Computed values

| Compound | Space group | System | Theory | Remark | Result |
|---|---|---|---|---|---|
| ZrNi2Ga | - | (110) film, about 8 Å thick, with In for the outermost Ga | LDA | - | work function 4.14 eV |
| Sc5Ti3N8 | R-3m, #166 | Ti_{Sc}^{0} (site 3 of 3), pure-element reservoirs, 32-atom supercell | PBEsol | - | defect formation energy 0.55 eV |
| Sb2OSSe | C2/m, #12 | - | rVV10 | - | lowest optical phonon at the zone centre (negative if imaginary) 31.29 cm⁻¹ |
| AsP3 | R3 | neutral H interstitial, 36-atom cell, As-rich | r2SCAN | - | defect formation energy 1.00 eV |
| La2Cu3Al | P6_3/mmc, #194 | (10-10) slab, 14.4 Å slab | r2SCAN+SOC | - | work function 2.27 eV |
| V12SnGe3 | Pmmm, #47 | Al_{Ge} (site 2 of 2), sublattice concentration 1/6 | PBEsol | - | density of states within about 0.4 eV of the Fermi level 1.248 states/eV per atom |
| Hf4NbMoC2N4 | P1, #1 | - | AM05 | - | density of states within about 0.4 eV of the Fermi level 0.361 states/eV per atom |
| CuCd6InO8 | P-42m, #111 | V_{O}^{0} (next to 3 Cd and 1 Cu), pure-element reservoirs, 32-atom supercell | PBEsol | - | defect formation energy 2.14 eV |
| Ca2AuO2Br | R-3m, #166 | Au_{Br}^{0}, pure-element reservoirs, 24-atom supercell | SCAN+rVV10 | doubtful: it includes the strain energy of another functional's geometry | defect formation energy 3.51 eV |
| SnGe4 | Cm, #8 | Bi_{Sn} (site 1 of 2), sublattice concentration 1/6 | r2SCAN+D3(BJ) | - | density of states within about 0.4 eV of the Fermi level 0.160 states/eV per atom |
| orthorhombic YNiO3 | - | (001) slab, 5.1 Å slab | LDA | - | largest spin moment on one atom 0.653 μB |
| K2Ca2PAs | P4mm | S substituting for As, 1 in 4 | r2SCAN | - | lattice constant a 5.103 Å; lattice constant c 7.557 Å; mean distance from the doped site to its 5 nearest neighbours 2.900 Å; change in volume per atom 1.582 % |
| CaZnGe | P6_3/mmc, #194 | (11-20) slab, 8.5 Å slab | r2SCAN | - | electron affinity 3.31 eV |
| Na4Al2Sc2Te3Se5 | Cm, #8 | - | LDA | doubtful: it includes the strain energy of another functional's geometry | energy of mixing from Na2AlScTe4 and Na2AlScSe4 in the P2/m structure 25.01 meV/atom |
| NiCo2Se4 | I4_1/amd, #141 | - | HSE06 | - | density of states within about 0.4 eV of the Fermi level 0.380 states/eV per atom |
| TaSn4S6Se4 | P3m1, #156 | Bi_{Sn} (site 2 of 4), sublattice concentration 1/12 | r2SCAN | - | density of states within about 0.4 eV of the Fermi level 0.208 states/eV per atom |
| CrAs2 | Cmc21 | (010) surface, 11.3 Å film | PBEsol+DMFT | - | computed band gap 0.00 eV |
| LiLuSe2 | R-3m, #166 | - | PBEsol | - | elastic constant C44 24.03 GPa; Poisson's ratio (Hill average) 0.231; longitudinal speed of sound in a polycrystal 3.657 km/s; transverse speed of sound in a polycrystal 2.164 km/s; elastic Debye temperature 257.4 K |
| ZrHg | P4/mmm | Ta substituting for Zr, 1 in 16 | r2SCAN+rVV10 | - | density of states within about 0.4 eV of the Fermi level 0.861 states/eV per atom |
| Zr5Pb3Sb | P6_3/mcm, #193 | Pb_{Zr}^{0} (8-fold site), periodic cell with 36 atoms | rev-vdW-DF2 | - | density of states within about 0.4 eV of the Fermi level 0.589 states/eV per atom |
| Sr3Ti2SnO9 | P-3m1, #164 | Ti_{Sr}^{0} (site 1 of 2), periodic cell with 30 atoms | PBEsol | - | net spin moment of the cell 1.92 μB; largest spin moment on one atom 1.179 μB |
| HfZrVTe6 | R3, #146 | - | rVV10 | - | net moment 0.17 μB/atom |
| Li2Cd2Ag | P4/m, #83 | - | LDA (VWN) | - | density of states within about 0.4 eV of the Fermi level 0.312 states/eV per atom |
| UFe2CSi | Cmcm | - | MACE-MPA-0 (machine-learned potential) | - | energy of formation -0.39 eV/atom |